When interstitial N in monoclinic ZrO2 in P21/c (charge -2, spin 1/2, about C1 symmetry, nucleus: Zr with 7 O at 2.10 to 2.44 Å and 1 N at 2.17 Å, 2.17 Å from the atom with the most spin) is calculated with DD-PBE0 on HSE06 geometries (remark: this charge is never the stable one; the isotropic part is numerically unsure by about 3 MHz; the isotropic part lacks core polarization), the isotropic ⁹¹Zr hyperfine coupling a is 6.76 MHz.

We ran r²SCAN on HSE06 geometries on a vacancy of Hf next to a vacancy of O in HfZrO4 in Pc (polar orthorhombic phase, Hf and Zr in alternate (001) planes, charge -3, spin 1/2, on the O site with 2 Hf and 1 Zr at a mean 2.11 Å, about C1 symmetry, nucleus: Zr with 7 O at 2.04 to 2.28 Å, 3.55 Å from the atom with the most spin) (remark: hardly checked against measurements for such a metal; much of the isotropic part may be the PAW potential's error; the isotropic part is numerically unsure by about 3 MHz; the orbital term is left out, and may be large; the isotropic part lacks core polarization; in a test radical the isotropic part was over 25% off the all-electron value) and found that its isotropic ⁹¹Zr hyperfine coupling a is -14.5 MHz.